Computed values

Sn3NiY (space group I4mm) by r2SCAN -> average Bader volume of Y 18.8 Å3, average Bader volume of Ni 16.4 Å3, average Bader volume of Sn 27.2 Å3
UThO4 (space group R-3m) by r²SCAN+U -> magnetization M 0.33 μB/atom
YMg2Ag3 (space group P4/mmm) by r2SCAN -> unscreened plasma frequency 6.22 eV, rms electron group velocity at EF 8.47 ×10⁵ m/s, figure of merit ρ0λ 11.5 ×10⁻¹⁶ Ω m², lowest Drude plasma frequency 5.74 eV, maximum Drude plasma frequency 6.44 eV, product of bulk resistivity and mean free path (ρ0λ) along the optimal axis 10.6 ×10⁻¹⁶ Ω m²
Ga4Au3IrSr2 (space group P-4m2) by r2SCAN -> modulus of rigidity (G) 24.5 GPa, Young's modulus E 66.9 GPa, ν 0.36, mass density 10 g/cm³, bulk modulus 80.8 GPa, elastic anisotropy (universal index) 2.2
Cs2KI3 (space group P-3m1) by r²SCAN+rVV10 -> average electron effective mass 0.36 m₀
Al3Sr2Si (space group R-3m) by r2SCAN -> average net Bader charge per Sr atom 1.22 e, average net Bader charge per Al atom -0.26 e, average net Bader charge per Si atom -1.66 e
HoCaKBr6 (space group P-31c) by r²SCAN+rVV10 (remark: 4f levels left out) -> energy above hull (E_hull) 9 meV/atom, mass density 3.80 g/cm³
IrPd2Ga2 (space group Cmmm) by r2SCAN (remark: elastically unstable) -> mass density 12.3 g/cm³
Ag2MgLa (space group R-3m) by r2SCAN -> V/N 24.1 Å³ per atom
RbAs4O6At (space group P6/mmm) by HSE06 -> calculated band gap 3.26 eV
Ga4PtRu2 (space group I4/mmm) by r2SCAN -> density of states at the Fermi level 0.43 per eV per atom
TeS2 (space group R-3m) by r²SCAN+rVV10 -> average net Bader charge per Te atom 1.24 e, average net Bader charge per S atom -0.62 e